Computed values

Compound & Space group & Theory & Result & experiment \\
\hline
Ti3SnO & Pm-3m & r2SCAN+rVV10 & density 6.26 g/cm³; energy above competing phases 92 meV/atom; cohesive energy 5.51 eV/atom; states at Fermi level 0.74 per eV per atom & - \\
CeSc$_3$(BO$_3$)$_4$ (cerium scandium borate) & R32, rhombohedral & r²SCAN & density 3.83 g/cm³; energy above competing phases -6 meV/atom; cohesive energy 7.03 eV/atom & - \\
Al2 Ge1 S1 & I-42d, tetragonal & r²SCAN & density 3.01 g/cm³; energy above competing phases 41 meV/atom; cohesive energy 4.01 eV/atom & - \\
N5 Sc1 Ti4 & Immm, orthorhombic & r²SCAN & density 5.19 g/cm³; energy above competing phases 13 meV/atom; cohesive energy 6.65 eV/atom; states at Fermi level 0.37 per eV per atom & - \\
Ag1 Al5 Te8 & P-42m, tetragonal & r2SCAN+rVV10 & density 4.82 g/cm³; energy above competing phases 8 meV/atom; cohesive energy 3.48 eV/atom & - \\
As3 Pd1 & Im-3, cubic & r²SCAN & density 6.69 g/cm³; energy above competing phases 49 meV/atom; cohesive energy 3.39 eV/atom; states at Fermi level 0.55 per eV per atom & - \\
YFe5B2 & Immm & r²SCAN & density 6.87 g/cm³; energy above competing phases 27 meV/atom; cohesive energy 5.19 eV/atom; states at Fermi level 0.37 per eV per atom & - \\
FeMoO4 & P-1 & r²SCAN & density 4.48 g/cm³; energy above competing phases 42 meV/atom; cohesive energy 5.50 eV/atom & FeMoO4 (β (MnMoO4 type, monoclinic), C2/m): density = 4.368 g/cm³ (X-ray density) \\